{"formula": "amorphous InGaZnO4 (a-InGaZnO4)", "case": "Zn atom (bonded to 4 O and 1 H; to 5 O without the defect; 1.85 Å from the defect) at an O vacancy holding one H (charge -1; as H on metal; the missing O was bonded to 1 Ga and 2 Zn; nearest metals Zn at 1.9 Å, Ga at 2.0 Å, Zn at 2.1 Å, Ga at 2.6 Å and Zn at 2.9 Å)", "xc": "DFT (r2SCAN)", "remark": "not checked against measurements; a learned potential made the glass; metals trap two of the electrons, and in HSE06 such forms are almost never as stable as charge +1; includes a lasting rearrangement of the glass; without the cell's charged background, about 0.2 eV higher per unit of positive charge; with the core hole its sign may differ", "initial-state Zn 1s binding-energy shift (relative to its element's mean in the defect-free film) [eV]": 0.68, "initial-state Zn 1s binding-energy shift (relative to the same atom without the defect) [eV]": 0.81}